First-principles data

Within HSE06, the point defect S$_{As}$ in chalcopyrite BeSiAs$_{2}$ [No. 122] (substituted fraction x = 1/16) (remark: doubtful) is found to have a net spin moment of the cell of 0.000 μB and a largest spin moment on one atom of 0.000 μB. Within PBEsol, half-Heusler NiScSb [No. 216] is found to have a lattice constant a of 6.037 Å. In the lab, it shows a = 6.065 Å (MgAgAs type (half-Heusler)). The (111) face of cubic magnesium stannide (11.8 Å thick layer) was studied in PBE, where its electron affinity equals 3.25 eV. Within PET-OMat-S (machine-learned potential), the point defect Al$_{Cd}$ in β-H$_{2}$CdO$_{2}$ ((0001) biaxial strain ε$_{∥}$ = +1% (ordered-cell indexing), 1 of 6 sublattice sites) (remark: doubtful: it includes the strain energy of another functional's geometry) is found to have a substitution energy of -3.08 eV. Within r2SCAN, the neutral point defect B$_{i}$ in WMoB (tungsten molybdenum boride) [No. 156] (supercell size: 27 atoms) is found to have a density of states within about 0.4 eV of the Fermi level of 0.394 states/eV per atom. Within r2SCAN, the (11-20) surface of NiAgIn [P3m1] (4.4 Å film) is found to have a surface energy of 0.94 J/m². Within PBE0@PBE, InGaAlAs$_{3}$ (indium gallium aluminum arsenide) [No. 44] is found to have a calculated smallest direct gap of 1.805 eV. Within PET-OMAD-S (machine-learned potential), vanadium substituting for Ta in intermetallic TaMoCo$_{3}$Ni$_{3}$ [No. 38] (substituted fraction x = 1/4) is found to have a substitution energy of 0.42 eV. intermetallic CuIn$_{2}$ [No. 12] was studied in PBEsol, where its shortest distance between two atoms equals 2.687 Å. Within PET-MAD-S 1.6 (machine-learned potential), LaPt2Si2 [P4/nmm] is found to have a volume of 18.3 Å³ per atom. Within rev-vdW-DF2, an atomically thin sheet of tin dioxide [No. 186] (5 monolayers) is found to have a calculated smallest direct gap of 1.742 eV. Experiment gives bulk SnO2 (P42/mnm) a band gap of 3.5 eV (approximate). Within optB88-vdW, ordered Sn$_{0.375}$Ge$_{0.375}$Si$_{0.25}$ [No. 42] is found to have a density of states within about 0.4 eV of the Fermi level of 0.056 states/eV per atom and an energy of mixing from Ge3Si and Sn3Si in the P-4m2 structure of 20.53 meV/atom.